First-principles data

rock-salt HgTe (Fm-3m), at 3 GPa by DFT (PBEsol) → D(E) averaged from about 0.2 eV below to about 0.2 eV above E_F 0.524 states/eV per atom, average v_F 9.429 10⁵ m/s
CsCl-type MgO, at a pressure of 16 GPa by hybrid DFT (HSE06) → cell length a 2.546 Å, mass per unit volume 4.053 g/cm^3, average nearest-neighbour interatomic distance 2.205 Å, shortest bond length from Mg to its first coordination sphere 2.205 Å, largest Mg–ligand distance in the first coordination shell 2.205 Å, change in cell volume -8.110 %; vs measured: MgO (periclase, Fm-3m) at ambient pressure: density = 3.6 g/cm³ (specific gravity)
MnCo2Ge (Fm-3m), +1% biaxial strain in the (111) plane by hybrid DFT (HSE06) → atomic volume 12.0 A^3/atom
6R-TaS2 (R3m, No. 160), -3% (0001) biaxial strain by r²SCAN-L → D(E) averaged from about 0.2 eV below to about 0.2 eV above E_F 0.553 states/eV per atom